Calculated properties

DD-PBE0 on HSE06 geometries gives a cobalt-on-germanium substitution (Co$_{\mathrm{Ge}}$) in rutile GeO$_{2}$ (charge -2, spin 3/2, about D2h symmetry, nucleus: O with 2 Ge at 1.81 Å and 1 Co at 2.01 Å, 2.01 Å from the atom with the most spin, mean of 4 alike) a ¹⁷O Fermi contact term of -17.8 MHz, an anisotropic ¹⁷O hyperfine coupling constant b (A∥ = a + 2b) of -2.71 MHz, a ¹⁷O quadrupolar coupling constant C$_{Q}$ of -7.26 MHz and a Voronoi atomic spin population ρ of 0.040 electrons.

LAK on r2SCAN geometries gives an O atom (bonded to 2 In and 1 Ga; 3.75 Å from the defect) at an O vacancy (charge +2; the missing O was bonded to 2 In and 2 Ga; nearest metals In at 2.0 Å, Ga at 2.3 Å, Ga at 2.4 Å, In at 2.5 Å and In at 3.5 Å) in amorphous InGaO_x (In/Ga = 1/2) (remark: such values missed their lab check; a learned potential made the glass) an electric quadrupole coupling constant C_Q of the O-17 nucleus of 4.05 MHz.